{"formula": "Co4Ni3Pd", "sg": "P2/m, no. 10", "xc": "r²SCAN", "magnetization M [μB/atom]": 1.2}
{"formula": "MnRhCoSi", "sg": "F-43m, no. 216", "case": "biaxially strained by -3% in the (001) plane, cell otherwise fixed", "xc": "TM", "magnetization M [μB/atom]": 1.2}
{"formula": "Fe3Ir4Si", "sg": "I4/mmm", "xc": "AM05", "magnetization M [μB/atom]": 0.0}
{"formula": "CrPt2In", "sg": "P4/mmm, no. 123", "case": "(001) biaxial strain, ε = -1.2%", "xc": "WC", "magnetization M [μB/atom]": 0.0}
{"formula": "Mg2ScCrO6", "sg": "C2/m, no. 12", "xc": "HSE06", "magnetization M [μB/atom]": 0.1}
{"formula": "Mn4CoIr3", "sg": "I4/mmm", "xc": "LDA", "magnetization M [μB/atom]": 1.9}
{"formula": "double perovskite Pb2FeMoO6", "xc": "LDA (VWN)", "magnetization M [μB/atom]": 0.4}
{"formula": "CoPt2Cu3", "sg": "Pmmm", "case": "+1.5% biaxial strain in the (001) plane, other dimensions held", "xc": "HSE06", "magnetization M [μB/atom]": 0.4}
{"formula": "NbMoF6", "sg": "Fm-3m, no. 225", "xc": "WC", "magnetization M [μB/atom]": 0.1}
{"formula": "Co3Ni2", "sg": "P4/mmm, no. 123", "xc": "LDA (VWN)", "magnetization M [μB/atom]": 1.2, "measured": "Co0.6Ni0.4 (alloy, Fm-3m): saturation moment per atom 1.33 μB"}
{"formula": "C4H12I2CuN20", "sg": "P4nc, no. 104", "xc": "r2SCAN+D3(BJ)", "magnetization M [μB/atom]": 0.0}
{"formula": "Mn2Nb5", "sg": "I4/mmm, no. 139", "xc": "r²SCAN", "magnetization M [μB/atom]": 0.8}
{"formula": "RhSeSO8", "sg": "Cm, no. 8", "case": "under 4 GPa pressure", "xc": "vdW-DF-C09", "magnetization M [μB/atom]": 0.1}
{"formula": "Rb2MnI4", "sg": "I4/mmm, no. 139", "xc": "TASK", "remark": "not the ground state", "magnetization M [μB/atom]": 0.7}
{"formula": "RhCo5Ni4", "sg": "P3m1", "case": "-2.25% biaxial strain in the (0001) plane, other dimensions held", "xc": "r²SCAN", "magnetization M [μB/atom]": 1.2}
{"formula": "LiMnAu2", "sg": "Fm-3m, no. 225", "case": "collinear uudd ordering", "xc": "r²SCAN", "magnetization M [μB/atom]": 0.0}